Calculated properties

When a trigonal PtSe<sub>2</sub>(0001)/cubic Li<sub>2</sub>Se(111) stack, fit 2 is calculated with r2SCAN+rVV10 (remark: this method failed a lab check: work of separation), the work of separation W<sub>sep</sub> is 0.305 J m⁻².

When Im-3m Cr(110) on I4/mcm CuAl2(211) is calculated with r2SCAN+rVV10, the work of separation W<sub>sep</sub> is 3.95 J m⁻², the d<sub>min</sub> (film–substrate) is 2.45 Å and the V<sub>CPD</sub> is 0.564 eV.

When a hexagonal YGa<sub>2</sub>(0001)/TiO<sub>2</sub>(101) [I4<sub>1</sub>/amd] stack is calculated with r2SCAN+rVV10 (remark: this method failed a lab check: work of separation), the work of separation W<sub>sep</sub> is 2.57 J m⁻².

When a cubic TiW(110) [bcc (110)]/tetragonal MgF<sub>2</sub>(110) stack is calculated with r2SCAN+rVV10 (remark: this method failed a lab check: work of separation), the work of separation W<sub>sep</sub> is 1.20 J m⁻².

We ran r2SCAN+rVV10 on a β-PbF<sub>2</sub>(111)/cubic Cs<sub>2</sub>TeCl<sub>6</sub>(111) stack and found that its work of separation W<sub>sep</sub> is 0.307 J m⁻², its d<sub>min</sub> (film–substrate) is 2.81 Å and its interface dipole potential is 0.235 eV.

We ran r2SCAN+rVV10 on Fm-3m RbF(100) on P21/m Bi2In4S9(100) and found that its work of separation W<sub>sep</sub> is 0.274 J m⁻², its d<sub>min</sub> (film–substrate) is 2.16 Å and its interface dipole potential is -3.03 eV.

We ran r2SCAN+rVV10 on a hexagonal WC(10-10)/cuprite Cu<sub>2</sub>O(110) stack (remark: this method failed a lab check: work of separation) and found that its work of separation W<sub>sep</sub> is 1.96 J m⁻².

When a cubic CoSi<sub>2</sub>(110)/D022 NbGa<sub>3</sub>(112) stack is calculated with r2SCAN+rVV10, the work of separation W<sub>sep</sub> is 2.83 J m⁻², the d<sub>min</sub> (film–substrate) is 2.37 Å and the V<sub>CPD</sub> is 0.672 eV.

We ran r2SCAN+rVV10 on a cubic ZnSe(110)/cubic AlAs(110) stack and found that its work of separation W<sub>sep</sub> is 1.53 J m⁻², its d<sub>min</sub> (film–substrate) is 2.40 Å and its interface dipole potential is -0.109 eV.

We ran r2SCAN+rVV10 on a MAX-phase Ti<sub>2</sub>AlN(10-10)/cubic BAs(110) stack (remark: this method failed a lab check: work of separation) and found that its work of separation W<sub>sep</sub> is 1.51 J m⁻².

When a cubic K<sub>2</sub>O(110)/cubic CdTe(110) stack is calculated with r2SCAN+rVV10, the work of separation W<sub>sep</sub> is 0.968 J m⁻², the d<sub>min</sub> (film–substrate) is 2.16 Å and the interface dipole potential is -3.18 eV.

We ran r2SCAN+rVV10 on a hexagonal Si<sub>3</sub>N<sub>4</sub>(10-10)/rhombohedral Ba<sub>3</sub>As<sub>2</sub>O<sub>8</sub>(01-12) stack and found that its work of separation W<sub>sep</sub> is 1.82 J m⁻², its d<sub>min</sub> (film–substrate) is 1.68 Å and its interface dipole potential is 1.72 eV.

We ran r2SCAN+rVV10 on a fluorite CaF<sub>2</sub>(110)/β-Ag<sub>2</sub>MoO<sub>4</sub>(110) stack and found that its work of separation W<sub>sep</sub> is 0.667 J m⁻², its d<sub>min</sub> (film–substrate) is 2.32 Å and its interface dipole potential is -1.11 eV.

We ran r2SCAN+rVV10 on a cubic Li<sub>2</sub>S(111)/fluorite ThO<sub>2</sub>(111) stack and found that its work of separation W<sub>sep</sub> is 1.39 J m⁻², its d<sub>min</sub> (film–substrate) is 1.84 Å and its interface dipole potential is -0.793 eV.

We ran r2SCAN+rVV10 on a trigonal HfTe<sub>2</sub>(0001)/rhombohedral Al<sub>2</sub>O<sub>3</sub>(0001) stack (remark: this method failed a lab check: work of separation) and found that its work of separation W<sub>sep</sub> is 0.383 J m⁻².

We ran r2SCAN+rVV10 on Pmmn Ag3Sn(001) on P42/mnm SnO2(101) (remark: this method failed a lab check: work of separation) and found that its work of separation W<sub>sep</sub> is 1.18 J m⁻².

We ran r2SCAN+rVV10 on a rock-salt LiI(110)/tetragonal CuInS<sub>2</sub>(101) stack and found that its work of separation W<sub>sep</sub> is 0.594 J m⁻², its d<sub>min</sub> (film–substrate) is 2.35 Å and its interface dipole potential is -1.01 eV.

When a cubic ZnS(110)/cubic AlP(110) stack is calculated with r2SCAN+rVV10, the work of separation W<sub>sep</sub> is 1.86 J m⁻², the d<sub>min</sub> (film–substrate) is 2.32 Å and the interface dipole potential is -0.149 eV.

We ran r2SCAN+rVV10 on a bcc Cs(110)/orthorhombic Nb<sub>3</sub>B<sub>4</sub>(001) stack and found that its work of separation W<sub>sep</sub> is 0.699 J m⁻², its d<sub>min</sub> (film–substrate) is 3.56 Å and its V<sub>CPD</sub> is -1.91 eV.

When a cubic RuAl(100)/orthorhombic Ag<sub>3</sub>Sn(100) stack is calculated with r2SCAN+rVV10, the work of separation W<sub>sep</sub> is 3.42 J m⁻², the d<sub>min</sub> (film–substrate) is 2.68 Å and the V<sub>CPD</sub> is -0.183 eV.

We ran r2SCAN+rVV10 on a cubic PbTe(100)/cubic Mg<sub>2</sub>Sn(110) stack and found that its work of separation W<sub>sep</sub> is 0.844 J m⁻², its d<sub>min</sub> (film–substrate) is 2.92 Å and its interface dipole potential is -0.280 eV.

When a rutile RuO<sub>2</sub>(101)/cubic AlAs(100) stack is calculated with r2SCAN+rVV10 (remark: this method failed a lab check: work of separation), the work of separation W<sub>sep</sub> is 2.24 J m⁻².

When Fm-3m AcH2(111) on Fm-3m LiCl(100), fit 2 is calculated with r2SCAN+rVV10 (remark: this method failed a lab check: work of separation), the work of separation W<sub>sep</sub> is 0.533 J m⁻².

We ran r2SCAN+rVV10 on a fcc Cu(100)/B2 TbMg(100) stack and found that its work of separation W<sub>sep</sub> is 2.71 J m⁻², its d<sub>min</sub> (film–substrate) is 2.59 Å and its V<sub>CPD</sub> is 1.66 eV.

We ran r2SCAN+rVV10 on a PuBr3-type DyCl<sub>3</sub>(001)/InSe(0001) [P6<sub>3</sub>/mmc] stack and found that its work of separation W<sub>sep</sub> is 0.175 J m⁻², its d<sub>min</sub> (film–substrate) is 3.55 Å and its interface dipole potential is -0.0148 eV.

We ran r2SCAN+rVV10 on a fcc Rh(111)/tetragonal WSi<sub>2</sub>(001) stack and found that its work of separation W<sub>sep</sub> is 5.18 J m⁻², its d<sub>min</sub> (film–substrate) is 2.27 Å and its V<sub>CPD</sub> is 0.610 eV.

When a tetragonal AlInP<sub>2</sub>(001) [zincblende (100)]/orthorhombic BaNb<sub>2</sub>O<sub>6</sub>(021) stack is calculated with r2SCAN+rVV10, the work of separation W<sub>sep</sub> is 0.676 J m⁻², the d<sub>min</sub> (film–substrate) is 2.23 Å and the interface dipole potential is 1.67 eV.

When a body-centered tetragonal In(101)/monoclinic As<sub>2</sub>Se<sub>3</sub>(010) stack is calculated with r2SCAN+rVV10 (remark: this method failed a lab check: work of separation), the work of separation W<sub>sep</sub> is 0.453 J m⁻².

We ran r2SCAN+rVV10 on an orthorhombic Ir<sub>2</sub>Si(001)/olivine-type Ca<sub>2</sub>GeO<sub>4</sub>(010) stack (remark: this method failed a lab check: work of separation) and found that its work of separation W<sub>sep</sub> is 1.22 J m⁻².

We ran r2SCAN+rVV10 on Fm-3m NaBr(100) on F-43m SiC(110) and found that its work of separation W<sub>sep</sub> is 0.335 J m⁻², its d<sub>min</sub> (film–substrate) is 2.54 Å and its interface dipole potential is -1.25 eV.

We ran r2SCAN+rVV10 on a cubic FeCo(110)/cubic Li<sub>2</sub>S(110) stack (remark: this method failed a lab check: work of separation) and found that its work of separation W<sub>sep</sub> is 1.46 J m⁻².

We ran r2SCAN+rVV10 on Fm-3m NiSi2(110) on Pnma Ir2Si(010) and found that its work of separation W<sub>sep</sub> is 3.72 J m⁻², its d<sub>min</sub> (film–substrate) is 2.34 Å and its V<sub>CPD</sub> is -0.522 eV.